Task: estimate the LAK result for monoclinic Mg5Hg (space group P2/m).
Answer: density of states within about 0.4 eV of the Fermi energy 0.310 states/eV per atom

Task: estimate the r2SCAN result for trigonal Nb5MoC3N3 (space group P3m1) ((0001) plane strained biaxially by -1.5%).
Answer: density of states within about 0.4 eV of the Fermi energy 0.381 states/eV per atom, strain energy per atom 10.93 meV atom⁻¹ and direction-averaged in-plane stress σ_ip (positive for tension) -10.82 GPa

Task: estimate the LDA result for monoclinic HfZr6CN6 (space group Cm) ((100) plane strained biaxially by +0.75%).
Answer: density of states within about 0.4 eV of the Fermi energy 0.304 states/eV per atom, strain energy per atom 2.292 meV atom⁻¹ and direction-averaged in-plane stress σ_ip (positive for tension) 4.359 GPa

Q: What does PBEsol give for orthorhombic TaRuSi (space group Ima2)?
A: The density of states within about 0.4 eV of the Fermi energy is 0.683 states/eV per atom.

Task: estimate the WC result for monoclinic Ti7NiSi8 (space group Cm).
Answer: density of states within about 0.4 eV of the Fermi energy 0.517 states/eV per atom

Task: estimate the r2SCAN result for hexagonal HfTi3AlN3 (space group P-6m2).
Answer: density of states within about 0.4 eV of the Fermi energy 0.279 states/eV per atom

Q: What does PBEsol give for trigonal Ti3Ta3Al2C4 (space group P-3m1) (applied [1-100]–[0001] shear of +3%)?
A: The density of states within about 0.4 eV of the Fermi energy is 0.312 states/eV per atom, the strain energy per atom is 5.671 meV atom⁻¹ and the shear component of the stress tensor is 4.738 GPa.

Q: What does AM05 give for E-phase TiNiSi ((001) plane strained biaxially by +1.5%)?
A: The density of states within about 0.4 eV of the Fermi energy is 0.556 states/eV per atom, the strain energy per atom is 6.269 meV atom⁻¹ and the direction-averaged in-plane stress σ_ip (positive for tension) is 4.790 GPa.